First-principles data

Within DFT (LDA), a (001) film of Ba4InO (about 9 Å thick (on the ordered crystal's own axes)) is found to have a work function of 2.2 eV.
Within MS-PBEl, a slab cut parallel to the (001) plane of SiTiZr (~7 Å thick, indexed on the ordered crystal's axes) is found to have a work function of 3.0 eV.
The (11-20) surface plane of AuSb (R-3m) (slab thickness = 4.1 Å) was studied in MVS, where its work function equals 4.6 eV.
Within DFT-r2SCAN, the (100) surface plane of CaGe2Zn3 (C2/m) (slab thickness = 14.4 Å) is found to have a work function of 4.3 eV.
The (110) surface plane of AgCaGaMg (F-43m) (slab thickness = 7.3 Å) was studied in DFT-PBEsol, where its work function equals 3.5 eV.
Within DFT-HSE06, the (101) surface plane of Ag4MgPd5 (P4/mmm) (slab thickness = 12.3 Å) (remark: doubtful) is found to have a work function of 4.4 eV.
A slab cut parallel to the (10-10) plane of Ge3La2Mg6 (approximately 7 Å thick, indexed in the ordered unit cell, with Si on the outermost Ge sites) was studied in DFT-HSE06, where its work function equals 3.8 eV.
The (100) surface of LaPdGe2Si (I4mm) (11.1 Å film) was studied in DFT-HSE06, where its work function equals 3.9 eV.
Within WC, the (110) surface plane of Al2CoRh (Fm-3m) (slab thickness = 8.2 Å) is found to have a work function of 4.9 eV.
Within DFT (LDA), the (110) surface plane of BCo (I41/amd) (slab thickness = 4.1 Å) is found to have a work function of 5.5 eV.
Within DFT-r2SCAN, a slab cut parallel to the (110) plane of In2Pd3Sb (approximately 12 Å thick, indexed in the ordered unit cell, with Cd on the outermost In sites) is found to have a work function of 4.5 eV.
The (010) surface of Sc2PtSn (P21/m) (6.6 Å film) was studied in DFT-r2SCAN, where its work function equals 3.8 eV.
Within DFT-HSE06, the (100) surface plane of Ag3Zr4 (I4/mmm) (slab thickness = 5.0 Å) is found to have a work function of 3.4 eV.
Within DFT-r2SCAN, a slab cut parallel to the (110) plane of GdHg (thickness ~13 Å, Mn replacing the outermost Gd atoms) is found to have a work function of 3.8 eV.
The (110) surface plane of Pd2RuSc3 (P4/mmm) (slab thickness = 9.1 Å) was studied in DFT-r2SCAN, where its work function equals 3.9 eV.
Within DFT-HSE06, the (110) surface plane of MoNb2Ni (P4/mmm) (slab thickness = 6.8 Å) is found to have a work function of 4.5 eV.